{"compound": "monoclinic Ag2ZnGa8", "space_group": "C2/m", "method": "DFT-r2SCAN", "average Bader charge of Ag [e]": -0.27, "average Bader charge of Zn [e]": 0.14, "average Bader charge of Ga [e]": 0.05}
{"compound": "rhombohedral Ca2RhSi", "space_group": "R3m", "method": "r²SCAN+rVV10", "average Bader charge of Ca [e]": 1.03, "average Bader charge of Rh [e]": -1.92, "average Bader charge of Si [e]": -0.14}